First-principles data

Crystal  System  Theory  Remark  Overall barrier to travel 10 Å from the most stable position [eV]
extra Na atom in low-density amorphous SiO2  charge q = 0, average of all cells  HSE06 on r2SCAN geometries  not checked against measurements; the glass is a bond-switching model; charge or spin leaves the guest in some cells  0.30
an extra K atom in amorphous TiO2  charge +1, mean over cells  r2SCAN+rVV10 on r2SCAN geometries  not checked against measurements; a learned potential made the glass; a lower path may be missing  3.32
added Cu atom in a-SiO2  charge q = +1, average of all cells  PBEsol on r2SCAN geometries  the same calculation in r2SCAN missed its lab check; a learned potential made the glass  0.78
added zinc atom in sp²-hybridized amorphous BN  charge q = 0, average of all cells  r²SCAN  not checked against measurements; the glass is a bond-switching model; charge or spin leaves the guest in some cells; an electronic state is unsure; may be too low, as a lower state was found  3.15
an extra Ga atom in borosilicate glass with four B to 15 Si  charge +1, mean over cells  HSE06 on r2SCAN geometries  not checked against measurements; the glass is a bond-switching model; a lower path may be missing  0.67
an extra Zn atom in hydrogenated amorphous silicon carbonitride (SiCN:H) with 21% H  charge 0, mean over cells  PBEsol on r2SCAN geometries  not checked against measurements; the glass is a bond-switching model; the guest binds to a flaw of the glass in some cells; may be too low, as a lower state was found; an electronic state is unsure; a lower path may be missing  2.84